{"formula": "tetragonal Sc₂Rh₄ZnGa", "sg": "P4/mmm", "xc": "MACE-MPA-0 (machine-learned potential)", "E_form [eV atom⁻¹]": -0.89}
{"formula": "MoSi2-type Ti₂Pd", "sg": "I4/mmm", "case": "-3% (100) biaxial strain", "xc": "r2SCAN+D3(BJ)", "electronic DOS in a window of about ±0.2 eV centered on the Fermi energy [states/eV per atom]": 0.626, "average Fermi velocity [10⁵ m/s]": 4.162, "strain energy per atom [meV per atom]": 22.30, "average in-plane normal stress (+ tensile, − compressive) [GPa]": -7.609}